r2SCAN predicts that Th3C2As [Fddd] has a formation energy of -0.77 eV per atom. perturbation theory (r²SCAN) gives TaHS2 [P63/mmc] (temperature: 300, bands: hse06, carriers: holes, doping: 19) an electronic permittivity, as AMSET was given it of 8.4. HSE06 gives Cs3TlCl4 [Fmm2] a calculated least direct gap of 4.97 eV. r2SCAN gives AuCu3-type LaTl3 a magnetic moment of 0.00 μB per atom.